- Al(C2H5)3 adsorbed on the (110) facet of Al3Ta with Al as the terminating layer: detailed balance with unit sticking on rev-vdW-DF2 (remark: this method missed its lab check on binding energies; some starts fell apart, so it may be short-lived) lg(k_des/s⁻¹) at T = 200 °C 4.6, lg(k_des/s⁻¹) at T = 300 °C 7.0, lg(k_des/s⁻¹) at T = 400 °C 8.8
- Ru(EtCp)(dmpd) adsorbed on Ru(10-15), dmpd: 2,4-dimethylpentadienyl: detailed balance with unit sticking on optB88-vdW//rev-vdW-DF2 (remark: the same calculation in rev-vdW-DF2 missed its lab check on binding energies) lg(k_des/s⁻¹) at T = 200 °C -26.9, lg(k_des/s⁻¹) at T = 300 °C -19.1, lg(k_des/s⁻¹) at T = 400 °C -13.7
- H2/Mo(321): detailed balance with unit sticking on rev-vdW-DF2 (remark: this method missed its lab check on binding energies) lg(k_des/s⁻¹) at T = 200 °C 10.3, lg(k_des/s⁻¹) at T = 300 °C 11.0, lg(k_des/s⁻¹) at T = 400 °C 11.5
- Rh(C2H4)2Cp adsorbed on Rh(111): detailed balance with unit sticking on optB88-vdW//rev-vdW-DF2 (remark: the same calculation in rev-vdW-DF2 missed its lab check on binding energies) lg(k_des/s⁻¹) at T = 200 °C 3.0, lg(k_des/s⁻¹) at T = 300 °C 5.5, lg(k_des/s⁻¹) at T = 400 °C 7.2